| Compound | Symmetry | System | Method | Remark | Result |
|---|---|---|---|---|---|
| MgPbSnTe3 | P3m1 | - | MACE-MPA-0 (machine-learned potential) | - | formation energy per atom -0.51 eV per atom |
| C5N4 | R3c | at 2 GPa | HSE06+D3 | - | theoretical band gap 7.23 eV |
| Y3Sc3C2 | C2/m | C2/m ordering, 50% unlike pairs | rev-vdW-DF2 | doubtful: it includes the strain energy of another functional's geometry | total-energy difference E − E(ordered C2) -0.075 meV atom⁻¹ |
| Zr2Au4Cd3 | C2/m | - | r2SCAN+SOC | - | electronic density of states near the Fermi level (within about 0.2 eV) 0.408 states/eV per atom |
| Zr5B4 | R-3m | - | DFT (LDA) | - | electronic density of states near the Fermi level (within about 0.2 eV) 0.714 states/eV per atom |
| Ti4CdAu | Pmmn | - | DFT (r2SCAN) | doubtful: it relaxed to a cell whose proportions differ from the given one's by over 8% | formation energy per atom -0.21 eV per atom |
| C2H6Hg2O6Te2 | C2/c | at 6 GPa | rVV10 | - | cell volume per atom 10.6 Å³/atom |
| GaAl5P5As | P3m1 | -1.2% biaxial strain parallel to (0001) | sX-LDA | - | theoretical smallest valence-to-conduction band gap at the same k-point 2.468 eV |